DFT results

r2SCAN gives the hafnium titanium nitride HfTiN (space group P4/nmm, #129) a density of 9.75 g/cm³, an energy above competing phases of 76 meV/atom, a cohesive energy of 6.62 eV/atom and a states at Fermi level of 0.50 per eV per atom.

r2SCAN+rVV10 gives Er$_{2}$TeS (space group R3m, #160) a density of 8.69 g/cm³, an energy above competing phases of -25 meV/atom and a states at Fermi level of 0.09 per eV per atom.

r2SCAN predicts that Be$_{32}$OSe$_{31}$ (space group P$\bar{4}$3m, #215) has a density of 4.24 g/cm³, an energy above competing phases of 37 meV/atom and a cohesive energy of 4.14 eV/atom.

r2SCAN gives the scandium oxide Sc$_{2}$O$_{3}$ (space group R$\bar{3}$c, #167) a density of 3.92 g/cm³, an energy above competing phases of 37 meV/atom and a cohesive energy of 7.14 eV/atom. Measurements on Sc2O3 (Ia-3) find a cohesive energy of 7.07 eV per atom (heats of formation). Measurements on Sc2O3 (cubic, Ia-3) find a density of 3860 kg/m³.

r2SCAN gives Zr3NbC4 (space group R-3m) a density of 6.85 g/cm³, an energy above competing phases of 7 meV/atom, a cohesive energy of 7.67 eV/atom and a states at Fermi level of 0.25 per eV per atom.

optB86b-vdW gives Y2C electride (space group R-3m) a density of 4.67 g/cm³.

r2SCAN+rVV10 gives the Ba-Pd-Bi compound BaPd$_{2}$Bi$_{2}$ (space group P2$_{1}$/m, #11) a density of 9.78 g/cm³, an energy above competing phases of -54 meV/atom, a cohesive energy of 3.93 eV/atom and a states at Fermi level of 0.48 per eV per atom.

r2SCAN predicts that the Ru-Rh compound RuRh$_{7}$ (space group Fm$\bar{3}$m, #225) has a density of 12.46 g/cm³, an energy above competing phases of 23 meV/atom, a cohesive energy of 5.53 eV/atom and a states at Fermi level of 1.26 per eV per atom.